Simulation summary

MACE-MPA-0 (machine-learned potential) gives Ge substituting for P (site 4 of 4) in In2GaP3 (Pmm2) (1 in 12) a substitution energy E_sub of 0.95 eV.
MACE-MPA-0 (machine-learned potential) gives Au on the Pb site (site 1 of 4) in Pb4Sn3S6Se (Cm) (1 out of 12) a substitution energy E_sub of 1.34 eV.
r2SCAN+SOC gives Sn substituting for Sb (site 4 of 4) in HgGa4Sb4Se (Cm) (1 in 12) (remark: doubtful: it includes the strain energy of another functional's geometry) a substitution energy E_sub of 0.74 eV.
vdW-DF3-opt1 predicts that Sb on the P site in SrRhPF (P4/nmm) (1 out of 8) (remark: doubtful: it includes the strain energy of another functional's geometry) has a substitution energy E_sub of 0.94 eV.
r²SCAN gives B on the Ge site in Be2Ge2PAs3 (C2) (1 out of 8) (remark: doubtful) a substitution energy E_sub of 1.04 eV.
r²SCAN predicts that Al on the Zn site (site 2 of 3) in Cd3Zn3S2Se4 (Cm) (1 out of 9) has a substitution energy E_sub of 0.84 eV.
HSE06+D3(BJ) predicts that Ru on the Ta site in Ta2PdS6 (C2/m) (1 out of 6) has a substitution energy E_sub of 3.48 eV.
HSE06+D3(BJ) gives B substituting for Ge (next to 2 S and 4 Se) in Sn2Ge2SSe7 (Pm) (1 in 4) a substitution energy E_sub of 1.43 eV.
r²SCAN gives Sc on the Ti site in TiGa6 (P6_3/mmc) (1 out of 6) a substitution energy E_sub of -0.38 eV.
GGA-PBEsol predicts that Ru on the Co site in BaCoGa6 (P4/mmm) (1 out of 4) has a substitution energy E_sub of 0.12 eV.
rev-vdW-DF2 predicts that Sn on the Ti site in Ti3Ag3S8 (R-3m) (1 out of 6) (remark: doubtful: it includes the strain energy of another functional's geometry) has a substitution energy E_sub of 2.93 eV.
r²SCAN gives S on the O site (site 4 of 4) in Ba2V5O9 (P4/mmm) (1 out of 18) a substitution energy E_sub of 4.68 eV.
r²SCAN predicts that As on the S site (site 1 of 8) in Hf2ZrNbS8 (P3m1) (1 out of 24) (remark: doubtful: it includes the strain energy of another functional's geometry) has a substitution energy E_sub of 2.92 eV.
r²SCAN predicts that N on the O site (3-fold site) in antarcticite (CaH12O6Cl2) (1 out of 12) has a substitution energy E_sub of 4.14 eV.
PET-OMAD-S (machine-learned potential) predicts that Sb on the Ge site in GeSi2 (P6_3/mmc) (1 out of 12) has a substitution energy E_sub of 0.81 eV.
GGA-PBEsol predicts that Ir on the Co site (next to 2 Ag, 8 Co and 2 Cu) in Co6AgCu (C2/m) (1 out of 24) has a substitution energy E_sub of 0.10 eV.
r²SCAN predicts that Sn substituting for As in UCu2As2 (P-3m1) (1 in 18) (remark: doubtful: it includes the strain energy of another functional's geometry) has a substitution energy E_sub of 2.30 eV.
PET-OMAD-S+D3(BJ) (machine-learned potential) gives P substituting for S (6-fold site) in BaScCuS3 (Cmcm) (1 in 18) a substitution energy E_sub of 2.42 eV.
HSE gives Cl on the Se site in AgZn2GaSe4 (I-42m) (1 out of 16) (remark: doubtful: it includes the strain energy of another functional's geometry) a substitution energy E_sub of 1.27 eV.
r2SCAN+SOC predicts that Nb on the W site (site 1 of 3) in Ta3W3Mo (Cm) (1 out of 12) (remark: doubtful: it includes the strain energy of another functional's geometry) has a substitution energy E_sub of 0.03 eV.
MACE-MPA-0 (machine-learned potential) predicts that Lu substituting for Sn in Ti2Sn (P63/mmc) (1 in 12) has a substitution energy E_sub of 2.27 eV.
HSE gives Sb substituting for Sn (8-fold site) in Hf5Sn4 (P63/mcm) (1 in 16) (remark: doubtful: it includes the strain energy of another functional's geometry) a substitution energy E_sub of -0.50 eV.
HSE gives P substituting for As in a sheet of SnAsTe3 (1 in 7) (remark: doubtful: the cells may differ in a second way, such as a distortion that only some of them made, so their differences needn't come from the stated change) a substitution energy E_sub of 0.20 eV.
r²SCAN gives Cl on the O site (site 2 of 5) in LuScHfO5 (Cmc2_1) (1 out of 20) (remark: doubtful: two programs disagree under PBEsol) a substitution energy E_sub of 4.79 eV.
GGA-PBEsol gives Zn on the Sn site in L12 Pd3Sn (1 out of 8) (remark: doubtful) a substitution energy E_sub of 0.96 eV.
r2SCAN+D4 predicts that Ag on the Cd site in CdHg3STe3 (Pmm2) (1 out of 4) (remark: doubtful: it includes the strain energy of another functional's geometry) has a substitution energy E_sub of 1.42 eV.
MACE-MPA-0 (machine-learned potential) predicts that Cd on the Zn site in RbZnInAs2 (C2/m) (1 out of 6) has a substitution energy E_sub of 0.19 eV.
LDA gives In substituting for Si in MgNi2Si2 (I4/mmm) (1 in 10) (remark: doubtful: it includes the strain energy of another functional's geometry) a substitution energy E_sub of 1.45 eV.
HSE predicts that C on the P site in Hg2GeSiP4 (I-4) (1 out of 20) has a substitution energy E_sub of 3.07 eV.
HSE predicts that Ir on the Rh site (site 3 of 3) in Y4Rh3Pd (P4/mmm) (1 out of 12) has a substitution energy E_sub of 0.07 eV.
HSE predicts that Br substituting for O (2-fold site) in ZnMoO4 (P2/c) (1 in 16) has a substitution energy E_sub of 1.90 eV.
r2SCAN+rVV10 predicts that Zn on the Ni site (site 2 of 2) in TiNi4Al5 (P4/mmm) (1 out of 16) has a substitution energy E_sub of 1.42 eV.